* ordered Mg0.6Hg0.4Se [I-4m2, No. 119], -0.75% biaxial strain in the (001) plane: DFT (PBEsol) hole mass (harmonic mean over directions) 0.263 m_e, energy relative to the unstrained cell 0.386 meV/atom, mean in-plane stress, positive in tension -0.297 GPa